First-principles data

compound, space group, system, method, remark, result
ScFeSi, Pnma, "neutral Sc-site vacancy, in the scandium-rich limit", r²SCAN, -, formation energy without structural relaxation 3.86 eV; total magnetic moment change ΔM 1 Bohr magnetons
alpha-quartz silicon dioxide, P3₂21, vacancy–Hf complex (V_O–Hf_Si), HSE, Hf_Si–v_O(+2) may not be converged, binding energy of the complex for Hf_Si (q = 0) + V_O (q = +2) ⇌ (Hf_Si-V_O) (q = +2) (positive if bound) 1.61 eV
ZrNb₂C₂ (0 0 1), Immm, "terminated by a half-occupied layer of Zr, with C beneath", r²SCAN, -, surface energy σ 2.72 J/m2
NbFeAs (1 0 1), Pnma, "NbAs-terminated, with Nb beneath", r²SCAN, -, azimuthally averaged tensile surface stress 1.2 N/m